Relaxed structures from a DFT study of Sn on Ga's site at the As core of the perfect 60° dislocation in GaAs (F-43m)

They can include metastable forms and reference structures, such as a clean host or a free molecule. Learned potentials proposed many of the starting structures, and made any amorphous part.

The defect in the dipole's cell (As288Ga287Sn, charge +1), relaxed in r2SCAN:
576
Lattice="18.9511 -19.7375 -0.8986 22.6495 19.7375 0.508 0 0 16.0337" pbc="T T T"
As 24.823 -0.432 -0.226
As 23.017 -3.706 0.015
Ga 18.343 -2.879 0.002
Ga 25.323 -2.868 0.017
Ga 23.181 -6.168 0.143
As 16.107 -3.754 0.091
As 20.641 -16.857 0.21
Ga 23.016 -16.016 0.214
As 23.187 -13.552 0.237
As 25.606 -10.265 0.234
Ga 20.927 -9.449 0.224
As 20.875 -6.989 0.165
As 27.959 -6.917 0.209
Ga 16.272 -6.196 0.225
As 30.338 -3.433 0.191
Ga 16.122 -16.035 0.268
As 16.276 -13.581 0.326
Ga 25.547 -12.752 0.26
Ga 18.578 -12.738 0.266
As 18.624 -10.283 0.268
Ga 27.953 -9.434 0.275
Ga 30.301 -5.989 0.275
Ga 14.071 -9.485 0.386
As 14.016 -7.062 0.391
Ga 11.664 -3.038 0.423
As 11.183 -0.656 0.422
As 11.787 -10.291 0.51
Ga 32.877 -2.737 0.495
Ga 9.48 -6.389 0.623
As 7.164 -7.054 0.725
As 40.418 -0.435 0.665
As 33.503 -0.317 0.738
Ga 35.912 0.445 0.694
As 9.486 -4.005 0.752
As 36.461 2.867 0.837
Ga 5.164 -2.86 0.879
Ga 32.139 3.969 1.008
Ga 34.445 7.04 0.96
As 5.704 -0.439 1.079
Ga 1.183 0.447 1.054
Ga 8.115 0.359 1.12
As 8.824 2.756 1.145
As 29.903 3.111 1.143
As 32.132 6.357 1.06
Ga 27.563 7.073 1.24
Ga 29.815 10.274 1.163
Ga 11.372 3.466 1.278
As 11.318 6.01 1.257
Ga 13.659 6.93 1.332
As 13.659 9.449 1.278
As 27.523 9.493 1.257
Ga 25.33 13.585 1.339
Ga 25.447 3.743 1.413
As 18.409 6.155 1.411
As 25.315 6.187 1.353
Ga 20.716 6.984 1.405
As 20.671 9.445 1.377
Ga 16.005 10.274 1.351
Ga 22.975 10.28 1.351
As 23.027 12.737 1.38
As 16.064 12.762 1.355
Ga 18.424 13.558 1.398
As 25.5 16.04 1.419
As 16.261 2.838 1.471
As 23.212 2.861 1.506
Ga 18.564 3.69 1.496
As 18.619 16.022 1.458
Ga 20.991 16.864 1.467
As 14.456 -0.541 1.564
Ga 16.687 0.391 1.675
Ga 23.622 0.422 1.735
As 21.365 -0.439 1.754
As 28.274 -0.357 1.774
As 19.523 -3.715 2.028
Ga 21.798 -2.879 1.989
As 26.605 -3.655 2.065
Ga 14.941 -2.932 2.079
Ga 28.95 -2.769 2.123
Ga 30.268 0.904 2.067
Ga 19.532 -16.018 2.223
Ga 22.035 -12.728 2.242
As 22.092 -10.264 2.23
Ga 24.421 -9.446 2.228
As 17.423 -7.013 2.23
As 24.389 -6.972 2.164
Ga 19.701 -6.169 2.161
Ga 26.716 -6.134 2.189
As 17.198 -16.882 2.259
As 19.708 -13.561 2.263
Ga 15.182 -12.731 2.345
As 29.119 -10.314 2.297
Ga 17.484 -9.459 2.277
As 31.477 -6.885 2.309
As 15.202 -10.297 2.374
Ga 12.877 -6.276 2.415
As 12.761 -3.862 2.408
Ga 10.642 -9.531 2.539
Ga 33.854 -6.121 2.455
As 34.014 -3.636 2.506
As 10.62 -7.133 2.6
Ga 36.449 -2.862 2.57
As 36.966 -0.431 2.687
Ga 39.346 0.423 2.679
Ga 6.073 -6.214 2.752
Ga 8.46 -3.103 2.79
Ga 32.57 0.73 2.785
As 6.158 -3.78 2.853
Ga 35.463 3.788 2.861
As 35.541 6.209 2.942
As 2.264 -0.414 3.046
As 33.172 3.085 2.98
As 9.051 -0.736 3.107
Ga 4.637 0.443 3.081
As 5.2 2.868 3.108
Ga 7.645 3.631 3.145
Ga 30.997 7.112 3.088
As 30.966 9.514 3.145
Ga 28.762 3.903 3.165
As 7.758 6.12 3.164
As 28.719 6.31 3.227
Ga 10.139 6.896 3.24
As 12.672 2.709 3.318
As 24.113 9.455 3.347
Ga 12.489 10.323 3.261
Ga 26.394 10.303 3.277
As 26.425 12.74 3.326
Ga 13.152 0.24 3.443
As 26.599 2.913 3.423
Ga 14.995 3.642 3.43
As 14.882 6.126 3.359
As 21.885 6.16 3.414
Ga 17.211 6.969 3.401
Ga 24.163 7.006 3.362
As 17.181 9.446 3.364
Ga 19.511 10.265 3.381
As 19.572 12.73 3.398
Ga 21.9 13.564 3.394
Ga 24.427 16.889 3.439
As 19.769 2.859 3.525
Ga 22.043 3.705 3.495
As 22.094 16.023 3.459
As 17.901 -0.444 3.727
Ga 20.162 0.413 3.718
Ga 27.044 0.498 3.726
As 24.824 -0.432 3.782
As 23.017 -3.705 4.023
Ga 18.342 -2.879 4.011
Ga 25.323 -2.868 4.025
As 16.106 -3.753 4.1
As 20.641 -16.857 4.218
Ga 23.016 -16.018 4.214
As 23.187 -13.553 4.244
As 25.606 -10.269 4.24
Ga 20.926 -9.449 4.232
As 20.875 -6.989 4.174
As 27.958 -6.918 4.217
Ga 16.272 -6.195 4.234
Ga 23.181 -6.167 4.152
As 30.337 -3.434 4.199
Ga 16.121 -16.034 4.276
As 16.275 -13.581 4.335
Ga 25.549 -12.757 4.26
Ga 18.577 -12.738 4.274
As 18.623 -10.283 4.276
Ga 27.953 -9.435 4.281
Ga 30.3 -5.989 4.282
Ga 14.073 -9.487 4.394
As 14.018 -7.066 4.399
Ga 11.648 -3.023 4.425
As 11.143 -0.647 4.4
As 11.789 -10.296 4.518
Ga 32.875 -2.738 4.503
Ga 9.475 -6.379 4.627
As 7.162 -7.054 4.731
As 9.475 -3.994 4.748
As 40.423 -0.435 4.672
As 33.499 -0.317 4.747
Ga 35.909 0.446 4.702
As 36.46 2.868 4.846
Ga 5.164 -2.858 4.88
Ga 32.139 3.968 5.016
Ga 34.446 7.036 4.968
As 5.704 -0.441 5.08
Ga 8.125 0.335 5.073
Ga 1.19 0.445 5.055
As 8.82 2.745 5.147
As 32.133 6.356 5.068
As 29.903 3.11 5.152
Ga 27.563 7.073 5.248
Ga 29.815 10.275 5.171
Ga 11.357 3.457 5.279
As 11.316 6.005 5.263
Ga 13.654 6.928 5.339
As 13.658 9.447 5.286
As 27.523 9.493 5.265
Ga 25.33 13.586 5.347
Ga 25.447 3.742 5.421
As 18.407 6.154 5.418
As 25.315 6.187 5.362
Ga 20.714 6.983 5.413
As 20.67 9.444 5.385
Ga 16.004 10.273 5.359
Ga 22.974 10.28 5.359
As 23.027 12.737 5.388
As 16.064 12.761 5.364
Ga 18.424 13.557 5.405
As 25.5 16.039 5.425
As 16.255 2.836 5.476
As 23.213 2.86 5.514
Ga 18.559 3.689 5.503
As 18.62 16.021 5.466
Ga 20.993 16.864 5.473
As 14.442 -0.542 5.57
Ga 16.675 0.388 5.683
Ga 23.621 0.422 5.743
As 21.365 -0.439 5.762
As 28.274 -0.357 5.783
As 19.522 -3.715 6.037
Ga 21.797 -2.879 5.998
As 26.605 -3.655 6.074
Ga 14.937 -2.93 6.085
Ga 28.95 -2.769 6.131
Ga 30.268 0.904 6.077
Ga 19.532 -16.018 6.229
Ga 22.035 -12.728 6.248
As 22.092 -10.264 6.238
Ga 24.421 -9.446 6.232
As 17.423 -7.012 6.239
As 24.389 -6.972 6.171
Ga 19.7 -6.169 6.17
Ga 26.716 -6.134 6.196
As 17.198 -16.882 6.267
As 19.708 -13.561 6.271
As 29.119 -10.315 6.304
Ga 17.484 -9.459 6.286
As 31.476 -6.885 6.317
Ga 15.182 -12.731 6.355
As 15.201 -10.297 6.385
Ga 12.875 -6.276 6.418
As 12.758 -3.863 6.401
Ga 10.642 -9.533 6.543
Ga 33.854 -6.121 6.463
As 34.014 -3.636 6.514
As 10.619 -7.135 6.599
Ga 36.449 -2.862 6.576
As 36.966 -0.431 6.694
Ga 39.345 0.423 6.682
Ga 6.072 -6.216 6.759
Ga 8.455 -3.106 6.79
Ga 32.57 0.731 6.796
As 6.154 -3.782 6.856
Ga 35.463 3.788 6.871
As 33.172 3.085 6.989
As 35.541 6.209 6.952
As 9.047 -0.736 7.087
As 2.263 -0.414 7.052
Ga 4.635 0.443 7.073
As 5.198 2.868 7.112
Ga 7.643 3.632 7.136
Ga 30.997 7.111 7.095
Ga 28.761 3.903 7.174
As 7.757 6.121 7.169
As 28.718 6.31 7.235
Ga 10.138 6.896 7.243
As 30.966 9.512 7.152
As 12.669 2.708 7.323
Ga 12.489 10.323 7.269
Ga 26.394 10.302 7.285
As 26.424 12.738 7.333
As 26.598 2.913 7.431
Ga 14.994 3.64 7.437
As 14.881 6.125 7.366
As 21.884 6.16 7.421
Ga 17.21 6.968 7.409
Ga 24.163 7.006 7.369
As 17.181 9.445 7.372
As 24.113 9.455 7.355
Ga 19.51 10.264 7.389
As 19.571 12.73 7.407
Ga 21.9 13.563 7.401
Ga 24.427 16.889 7.444
Ga 13.151 0.243 7.459
As 19.769 2.859 7.531
Ga 22.043 3.704 7.502
As 22.094 16.022 7.467
As 17.9 -0.445 7.732
Ga 20.161 0.413 7.725
Ga 27.044 0.498 7.735
As 24.824 -0.432 7.791
As 23.017 -3.706 8.032
Ga 18.339 -2.879 8.019
Ga 25.323 -2.868 8.034
As 16.103 -3.753 8.106
As 20.64 -16.857 8.225
Ga 23.015 -16.016 8.215
As 25.605 -10.265 8.247
Ga 20.927 -9.449 8.24
As 20.875 -6.989 8.182
As 27.959 -6.917 8.225
Ga 16.27 -6.194 8.242
Ga 23.181 -6.169 8.16
As 30.338 -3.433 8.207
Ga 16.122 -16.035 8.285
As 16.276 -13.582 8.344
As 23.186 -13.552 8.252
Ga 25.546 -12.751 8.261
Ga 18.578 -12.738 8.283
As 18.624 -10.283 8.285
Ga 27.953 -9.434 8.288
Ga 30.301 -5.989 8.29
Ga 14.071 -9.483 8.404
As 14.014 -7.06 8.408
Ga 11.65 -3.04 8.421
As 11.131 -0.668 8.39
As 11.787 -10.292 8.527
Ga 32.877 -2.737 8.512
Ga 9.476 -6.397 8.628
As 7.16 -7.058 8.737
As 9.478 -4.015 8.738
As 40.416 -0.436 8.678
Ga 35.912 0.445 8.71
As 33.503 -0.317 8.755
Ga 5.162 -2.865 8.882
As 36.461 2.867 8.855
Ga 8.091 0.363 9.022
Ga 32.139 3.969 9.025
Ga 34.445 7.04 8.978
As 5.694 -0.441 9.082
Ga 1.18 0.447 9.055
As 8.818 2.755 9.147
As 32.132 6.357 9.077
As 29.903 3.11 9.16
Ga 29.813 10.271 9.179
Ga 11.368 3.464 9.286
As 11.317 6.009 9.269
Ga 13.658 6.929 9.346
Ga 27.562 7.071 9.256
As 13.659 9.448 9.294
As 27.521 9.491 9.273
Ga 25.447 3.742 9.429
As 18.409 6.154 9.426
As 25.314 6.186 9.37
Ga 20.715 6.983 9.421
As 20.671 9.444 9.393
Ga 16.005 10.274 9.367
Ga 22.975 10.279 9.367
As 23.026 12.737 9.396
As 16.064 12.761 9.372
Ga 18.424 13.557 9.413
Ga 25.329 13.584 9.354
As 25.498 16.038 9.432
As 16.26 2.837 9.481
As 23.212 2.86 9.522
Ga 18.563 3.689 9.51
As 18.618 16.021 9.474
Ga 20.99 16.864 9.48
As 14.447 -0.541 9.576
Ga 16.68 0.389 9.688
As 21.365 -0.44 9.769
As 28.274 -0.357 9.791
Ga 23.621 0.422 9.751
As 19.522 -3.715 10.044
Ga 21.797 -2.88 10.006
As 26.606 -3.655 10.082
Ga 14.937 -2.931 10.093
Ga 28.95 -2.769 10.139
Ga 30.269 0.904 10.084
Ga 19.532 -16.018 10.237
As 22.092 -10.264 10.247
Ga 24.421 -9.447 10.242
As 17.423 -7.013 10.246
As 24.389 -6.973 10.18
Ga 19.7 -6.17 10.178
Ga 26.717 -6.134 10.205
As 17.199 -16.882 10.276
As 19.708 -13.561 10.279
Ga 22.035 -12.728 10.257
As 29.119 -10.311 10.313
Ga 17.484 -9.459 10.294
As 31.477 -6.884 10.326
Ga 15.182 -12.73 10.362
As 15.201 -10.296 10.392
Ga 12.873 -6.271 10.429
As 12.753 -3.855 10.413
Ga 33.855 -6.12 10.471
As 34.014 -3.636 10.523
Ga 10.641 -9.529 10.555
As 10.616 -7.129 10.612
Ga 36.45 -2.861 10.586
As 36.968 -0.431 10.704
Ga 39.347 0.423 10.694
Ga 6.075 -6.217 10.765
Ga 8.473 -3.135 10.78
Ga 32.57 0.73 10.803
As 6.162 -3.779 10.859
As 9.173 -0.768 10.949
Ga 35.463 3.788 10.879
As 33.172 3.085 10.998
As 35.541 6.21 10.96
As 2.245 -0.414 11.056
Ga 4.604 0.455 11.055
As 5.193 2.873 11.122
Ga 7.628 3.656 11.118
Ga 30.997 7.112 11.105
Ga 28.761 3.903 11.182
As 7.755 6.136 11.174
As 28.719 6.31 11.243
Ga 10.142 6.902 11.248
As 30.966 9.514 11.161
As 12.687 2.715 11.328
Ga 12.491 10.325 11.277
Ga 26.395 10.302 11.293
As 26.425 12.739 11.341
As 26.598 2.913 11.44
Ga 15.009 3.646 11.443
As 14.885 6.129 11.374
As 21.885 6.16 11.43
Ga 17.214 6.971 11.417
Ga 24.163 7.006 11.378
As 17.182 9.447 11.38
As 24.114 9.455 11.364
Ga 19.512 10.265 11.397
As 19.571 12.73 11.415
Ga 21.899 13.562 11.409
Ga 24.422 16.885 11.449
Ga 13.183 0.251 11.473
As 19.769 2.859 11.54
Ga 22.043 3.705 11.511
As 22.091 16.022 11.474
As 17.902 -0.444 11.74
Ga 20.163 0.413 11.732
Ga 27.044 0.498 11.743
As 24.824 -0.432 11.799
As 23.017 -3.706 12.04
Ga 18.341 -2.879 12.026
Ga 25.323 -2.868 12.042
As 16.105 -3.754 12.113
As 20.64 -16.856 12.235
Ga 23.012 -16.014 12.231
Ga 20.927 -9.449 12.249
As 20.875 -6.989 12.19
As 27.959 -6.917 12.234
Ga 23.181 -6.169 12.168
As 30.337 -3.434 12.216
Ga 16.122 -16.035 12.293
As 23.186 -13.551 12.262
Ga 25.546 -12.754 12.278
Ga 18.578 -12.738 12.291
As 18.624 -10.283 12.293
As 25.606 -10.267 12.258
Ga 27.953 -9.435 12.298
Ga 16.271 -6.196 12.25
Ga 30.301 -5.989 12.299
As 16.276 -13.581 12.352
Ga 14.071 -9.484 12.411
As 14.015 -7.061 12.414
Ga 11.661 -3.035 12.447
As 11.165 -0.65 12.406
As 11.788 -10.292 12.536
Ga 32.876 -2.738 12.52
Ga 9.476 -6.381 12.643
As 7.162 -7.052 12.748
As 40.421 -0.435 12.689
Ga 35.91 0.446 12.719
As 9.48 -3.991 12.759
As 33.5 -0.317 12.764
Ga 5.146 -2.909 12.892
As 36.461 2.868 12.863
Ga 32.139 3.968 13.033
Ga 34.446 7.039 12.986
As 5.573 -0.466 13.092
Sn 8.146 0.326 13.068
Ga 1.187 0.448 13.073
As 32.132 6.357 13.085
As 8.852 2.887 13.162
As 29.903 3.11 13.169
Ga 29.815 10.275 13.188
Ga 11.436 3.498 13.304
As 11.325 6.03 13.281
Ga 27.563 7.073 13.265
As 13.662 9.455 13.303
As 27.523 9.494 13.281
Ga 25.447 3.743 13.438
As 18.409 6.155 13.435
As 25.315 6.188 13.378
Ga 13.669 6.94 13.356
Ga 20.715 6.983 13.43
As 20.669 9.443 13.402
Ga 16.008 10.277 13.376
Ga 22.973 10.276 13.376
As 23.021 12.733 13.404
As 16.065 12.764 13.381
Ga 18.426 13.558 13.422
Ga 25.324 13.573 13.363
As 25.481 16.027 13.442
As 16.261 2.839 13.493
As 23.212 2.861 13.531
Ga 18.564 3.69 13.52
As 18.62 16.022 13.483
Ga 20.993 16.864 13.49
As 14.46 -0.542 13.588
Ga 16.691 0.392 13.7
As 21.365 -0.439 13.778
As 28.274 -0.357 13.8
Ga 23.622 0.422 13.76
Ga 21.798 -2.879 14.014
As 19.522 -3.715 14.053
As 26.606 -3.655 14.091
Ga 14.944 -2.935 14.102
Ga 28.95 -2.769 14.148
Ga 30.268 0.905 14.093
Ga 19.532 -16.018 14.249
As 24.389 -6.973 14.189
Ga 19.701 -6.17 14.186
Ga 26.717 -6.134 14.214
As 17.199 -16.882 14.284
As 19.708 -13.561 14.288
Ga 22.035 -12.728 14.268
As 22.092 -10.264 14.255
As 29.119 -10.311 14.323
Ga 17.484 -9.459 14.302
Ga 24.421 -9.447 14.252
As 17.423 -7.013 14.255
As 31.477 -6.883 14.335
Ga 15.182 -12.73 14.371
As 15.201 -10.296 14.4
Ga 12.876 -6.276 14.437
As 12.762 -3.861 14.428
Ga 33.855 -6.12 14.481
As 34.015 -3.636 14.531
Ga 10.641 -9.528 14.562
As 10.617 -7.128 14.62
Ga 36.45 -2.861 14.594
As 36.968 -0.431 14.711
Ga 39.347 0.423 14.703
Ga 6.072 -6.221 14.778
Ga 8.462 -3.156 14.817
Ga 32.57 0.731 14.813
As 6.151 -3.784 14.881
Ga 35.463 3.788 14.887
As 33.172 3.086 15.006
As 35.541 6.21 14.968
As 2.251 -0.413 15.075
Ga 4.614 0.456 15.137
As 5.196 2.874 15.131
Ga 30.997 7.113 15.113
As 9.065 -0.794 15.236
Ga 7.633 3.652 15.196
Ga 28.761 3.904 15.19
As 7.757 6.134 15.193
As 30.966 9.515 15.17
As 28.719 6.311 15.252
Ga 10.142 6.902 15.269
Ga 12.491 10.325 15.287
Ga 26.394 10.301 15.303
As 12.686 2.712 15.352
As 26.598 2.914 15.448
As 14.885 6.129 15.385
As 21.885 6.16 15.439
Ga 17.214 6.971 15.426
Ga 24.163 7.006 15.387
As 17.182 9.447 15.389
As 24.113 9.455 15.373
Ga 19.512 10.265 15.407
As 19.571 12.73 15.424
As 26.423 12.737 15.351
Ga 21.9 13.563 15.42
Ga 13.177 0.244 15.475
As 19.77 2.86 15.55
Ga 15.009 3.645 15.459
Ga 22.044 3.705 15.52
As 22.093 16.022 15.485
Ga 24.425 16.886 15.468
Ga 20.165 0.414 15.742
As 17.904 -0.444 15.751
Ga 27.043 0.499 15.751
